Simulation summary

Crystal; Space group; Case; Functional; Remark; Result
Ti5Si3 (titanium silicide); P63/mcm; (0001)-oriented surface, Mn5Si3-type structure, 15.3 Å slab, relaxed in the 1×1 cell, cut between atomic planes 1.28 Å apart, with Ti outermost on one side and Ti and Si on the other; DFT (r2SCAN); r2SCAN probably overstates the clean faces' magnetism; "work function (on the side cut with Ti outermost) 3.1 eV; work function (on the side cut with Ti and Si outermost) 4.3 eV"
cubic Sc2O3; Ia-3; vanadium (V, which isn't a vacancy) on Sc's site, on the 24d site with 6 O neighbours at a mean 2.12 Å; DFT (r2SCAN); -; μ_V in the PAW sphere at defect charge state q = -1 2.49 Bohr magnetons
diffusion of carbon along the Σ3 (112)[1-10] symmetrical tilt grain boundary in face-centered cubic iridium; -; -; DFT (r2SCAN); this method missed its lab check; "energy barrier for interstitial carbon migration parallel to [1-10] 0.43 eV; energy barrier for interstitial carbon migration parallel to [11-1] 1.78 eV"
monoclinic HfO2; P21/c; Hf-site Sn complexed with Hf-site Sn (SnHf–SnHf), charge +1, spin 1/2, about C1 symmetry, nucleus: O with 1 Sn at 2.17 Å and 2 Hf at 2.18 to 2.24 Å, with the most spin; DD-PBE0 on HSE06 geometries; -; "isotropic hyperfine interaction with the oxygen-17 nucleus -44.1 MHz; A_dip(¹⁷O) (A∥ = A_iso + 2A_dip) -116 MHz; ¹⁷O C_Q -12.6 MHz; spin density integrated over the atom's Voronoi cell 0.775 electrons"
alpha-cristobalite SiO2 (101) surface carrying 4.9 × 10¹⁴ single silanols/cm²; -; band of the bend of OH bonded to Hf and Si (one mode per cell) at the reacting site before the step O-HfCl3* + MeNH2 → O-HfCl2(NHMe)* + HCl (earlier: HfCl4 binds at O-H and loses Cl as HCl), simulation cell of 1.6 nm²; DFT (PBEsol); such values missed their lab check in r2SCAN+rVV10; harm. freq. 1152 cm^-1
4H-SiC; -; Si-site B complexed with a F interstitial (B_{Si}–F_{i}), 4H polytype, charge -1, spin 1/2, on the quasi-cubic site of Si, about C1 symmetry, nucleus: C with 3 Si at 1.80 to 1.83 Å and 1 F at 1.90 Å, with the most spin; r²SCAN on HSE06 geometries; this charge is never the stable one; spin density integrated over the atom's Voronoi cell 0.602 electrons
amorphous In-Zn-O with In:Zn = 1:2; -; "O atom (bonded to 4 Zn; to 1 In and 3 Zn without the defect; 2.65 Å from the defect) at an O vacancy holding one H (charge -1; as H on metal; the missing O was bonded to 4 Zn; nearest metals Zn at 1.7 Å, Zn at 1.8 Å, Zn at 2.3 Å, Zn at 3.2 Å and Zn at 3.4 Å)"; LAK on r²SCAN geometries; "such values missed their lab check; a learned potential made the glass; it may ionize in a larger cell; metals trap two of the electrons, and in HSE06 such forms are almost never as stable as charge +1; includes a lasting rearrangement of the glass"; ¹⁷O quadrupolar coupling constant C_Q 2.60 MHz
Ti-site K in amorphous Ru50Ti50; -; mean over sites; DFT (r2SCAN); a learned potential made the glass; "q_Bader(K) 0.48 e; volume of the Bader basin of K 13.7 Å^3; local magnetic moment of K 0 Bohr magnetons; minimum interatomic distance to K 2.47 Å"
the gas-phase dissociation MoCl5(OSiMe3)⁺ → MoCl5 + OSiMe3⁺ (rearranged); -; -; ωB97M-V//ωB97X-D3(BJ); "not checked against measurements; the ion is at best metastable"; dissociation energy D_0 -0.96 eV
adsorbate-free Al(111); -; "band of the skeletal bend at CH bonded to Al and two C (mixed with the skeletal bend at CH bonded to two C; one mode per cell) at the reacting site after the step RuCp2 → Ru(C5H5)* + C5H5*, simulation cell of 1.1 nm²"; r²SCAN+rVV10; "such values missed their lab check in r2SCAN+rVV10; the product may have lower forms"; "harm. freq. 583 cm^-1; harmonic wavenumber with deuterium substituted for hydrogen 523 cm^-1"
VSi2 (vanadium silicide); P6222; isolated [0001] wire in vacuum, 0.82 nm in diameter,, 27 atoms per unit cell, composition V9Si18; RPBE on rescaled r²SCAN geometries; -; "maximum atomic magnetic moment 1.40 Bohr magnetons; minimum atomic magnetic moment m_min (negative when opposite to the largest moment) -0.85 Bohr magnetons; Σμ_i over all atoms in the 27-atom cell 2.29 Bohr magnetons"
orthorhombic Hf0.5Zr0.5O2 capacitor with TiN(111) electrodes and an excess of 5.6 oxygen atoms per nm²; -; "O atom (bonded to 3 Ti at 2.18 to 2.19 Å and 2 Zr at 2.27 to 2.36 Å; 2.9 Å from the defect's centre; 1.3 Å outside the electrode's outer plane that the polarization points away from) at H on O's site (1.2 Å outside the electrode's outer plane that the polarization points away from) in a stack"; r²SCAN ΔSCF; "atoms' shifts narrowly missed their lab check; one small model of the interface; the oxide has a head-to-head domain wall; the shift's zero is unsure by a few tenths of an eV"; O 1s binding-energy shift relative to the defect-free orthorhombic Hf0.5Zr0.5O2 mean line, 3–5.5 Å from the metal interface -0.35 eV
In3AlAs4; P-43m; Nb on Al's site, an ordered alloy; DD-RSH-CAM; -; lowest stable charge state 0.00 e
β-Ga2O3; C2/m; Ga-site Ag (AgGa), charge +1, spin 1/2, on the Ga site with 6 O at a mean 2.00 Å, about C1 symmetry, nucleus: O with 3 Ga at 1.92 to 2.13 Å and 1 Ag at 2.04 Å, 2.7 Å from the atom with the most spin; r²SCAN on HSE06 geometries; in a test radical the isotropic part was over 25% off the all-electron value; "isotropic hyperfine interaction with the oxygen-17 nucleus -16.9 MHz; A_dip(¹⁷O) (A∥ = A_iso + 2A_dip) -7.34 MHz"
Ni; Fm-3m; suspended (111)-oriented film, 3 nm in thickness,, 15-layer slab at 300 K, current in the [10-1] direction; RPBE on rescaled PBEsol geometries; not checked against measurements; "width-normalized ballistic conductance 60.0 G₀/nm; ballistic conductance per unit cross-sectional area 1.51 ×10¹⁵ S/m²; Sharvin conductance per unit area relative to the bulk value 0.867; conductivity relative to bulk at the same constant relaxation time 0.846; majority-spin fraction of the ballistic conductance 33 %"
amorphous phase of InGaZnO4 (3 K/ps quench); -; "O atom (of a hydroxyl; neighbours Ga at 1.94 Å (which has 5 O), In at 2.29 Å (6 O), In at 2.62 Å (6 O); H at 0.972 Å; 0.97 Å from the defect) at interstitial H (charge +1; as a hydroxyl; nearest metals Ga at 2.5 Å, In at 2.7 Å, Ga at 2.9 Å, In at 3.1 Å and Zn at 3.1 Å)"; LAK with a full core hole on r²SCAN geometries; "such values missed their lab check; a learned potential made the glass"; "O K-edge onset energy relative to that of the same atom in the defect-free cell 1.84 eV; E_centroid(with defect) − E_centroid(without defect) for the same atom's O K-edge absorption 0.76 eV"